## InBSb2 in Cm
AM05 results
ΔHf: 0.5 eV atom⁻¹

## GeBiGaSe4 in I-4m2
PET-OMAD-S (machine-learned potential) results
lowest Γ-point phonon frequency excluding acoustic modes (imaginary reported as negative): -100.2 cm^-1

## SrSnHf2O6 in P4/mmm, at 4 GPa
SevenNet-0+D3(BJ) (machine-learned potential) results
V/N: 14 Å³ per atom

## WNbGe2Si2 in P4mm
PET-MAD-S 1.6 (machine-learned potential) results
C44: 167.8 GPa
Poisson's ratio (Hill): 0.157
polycrystalline longitudinal elastic wave velocity vl: 6.345 km s⁻¹
shear sound speed (polycrystalline): 4.046 km s⁻¹
θD from elastic constants: 540.3 K

## ZrMoN2 in P-6m2
PW91 results
DOS within ~0.2 eV of EF: 0.398 states/eV per atom
mean Fermi velocity ⟨vF⟩: 4.396 10⁵ m/s

## LuInGa2O6 in P-3m1
PBE0 results
remark: doubtful
calculated E_gap: 2.1 eV

## barium chloride in P-3m1
GW (G0W0@PBE) results
calculated E_gap: 7.3 eV

## La3NaAu2O6 in C2/m
PBEsol results
ΔHf: -2.4 eV atom⁻¹